First-principles data

- a-HfO$_2$ slab with 6.7 surface OH per nm², reaction HfCl4 → HfCl3* + Cl* at a full inhibitor layer of 1,2-ethanedithiol (bound by ethanedithiol + OH* → C2H5S2* + H2O; 3.3 per nm²), less one molecule per cell,, 1.19 nm² periodic slab model: ωB97M-V//r2SCAN+rVV10 (remark: not checked against measurements; one patch of a glass that a learned potential made; the inhibitors move aside, over an unknown barrier; the top may be a constrained point on the way into the layer) transition-state energy referenced to the reactants at infinite separation -0.97 eV, inhibitor-induced shift in transition-state energy (inhibited minus uninhibited surface, each at its best site) 1.58 eV
- clean TiN(100) surface, reaction Ru(tmm)(CO)3 → Ru(tmm)(CO)2* + CO* (Ru(tmm)(CO)3 = tricarbonyl(trimethylenemethane)ruthenium) at a full inhibitor layer of CF3C2H4SH (bound by CF3C2H4SH → C3H4SF3* + ½ H2; 5.6 per nm²), less one molecule per cell,, 1.78 nm² periodic slab model: rev-vdW-DF2//r2SCAN+rVV10 (remark: not checked against measurements; a structure isn't fully relaxed; from a constrained structure, not a true saddle) transition-state energy referenced to the reactants at infinite separation 2.90 eV, inhibitor-induced shift in transition-state energy (inhibited minus uninhibited surface, each at its best site) 3.19 eV